* alpha-As2Te3, Li in an interstitial position (Li_i): DD-RSH-CAM (remark: a lower state may be missing; this method missed its lab check) most positive thermodynamically stable charge state 1 e, lower end of the stable charge-state range 0.00 e
* the reactant complex of the gas-phase ligand exchange WOF4 + Zn(C2H5)2 → WO(C2H5)F3 + Zn(C2H5)F, singlet: PW6B95-D3(BJ)//ωB97X-D3(BJ) (remark: not checked against measurements) ΔH_298 with respect to the isolated reactants -31.8 kJ/mol
* clean Mo(110), reaction H2 → H* + H*, in-plane cell area 1.12 nm²: RPBE//r2SCAN+rVV10 (remark: not checked against measurements) ΔE_rxn (separated reactants → adsorbed products) -1.15 eV
* rhombohedral BaTiO3, In dopant on a Ba site (In_Ba): DFT-r2SCAN number of unpaired electrons in the +1 charge state 0.0, number of unpaired electrons in the 0 charge state 1, number of unpaired electrons in the -1 charge state 0.0, on-site magnetic moment of In in the 0 charge state, integrated over the PAW sphere 0.45 μB